polar orthorhombic (Pca21) Hf0.5Zr0.5O2 with Sc on 6.25% of the cation sites and compensating vacancies on 1.56% of the O sites ((001) film at +2% biaxial strain, one quasi-random Hf15Zr15Sc2O63 cell) was studied in DFT (LDA) (remark: not checked against measurements), where its unit-cell dimension a equals 5.291 Å, its unit-cell dimension along the b axis equals 5.096 Å and its c equals 4.960 Å.

Within rev-vdW-DF2, O on Se's site in free-standing monolayer PdSe2 (pentagonal) (remark: not checked against measurements) is found to have a formation energy for charge state q = 0, with μ_Se from solid Se and the other species referenced to O2 gas of -0.10 eV.